DFT results

Compound  System  Method  Remark  log10 of the upper-bound first-order rate constant (s⁻¹) in the high-pressure limit at 200 °C  log10 of the upper-bound first-order rate constant (s⁻¹) in the high-pressure limit at 300 °C  log10 of the upper-bound first-order rate constant (s⁻¹) in the high-pressure limit at 400 °C
gas-phase reaction Y(dmap)3 → Y(dmap)2 + dmap  dmap: 1-dimethylamino-2-propoxo  a collision-limit estimate on ωB97M(2)//PBE0-D3(BJ)  not checked against measurements; the functionals disagree widely  -38.0  -27.6  -20.3
gas-phase reaction [Y(OSiMe3)3]2 → 2 Y(OSiMe3)3  -  a collision-limit estimate on r2SCAN-D4//PBE0-D3(BJ)  not checked against measurements  -7.1  -1.2  2.9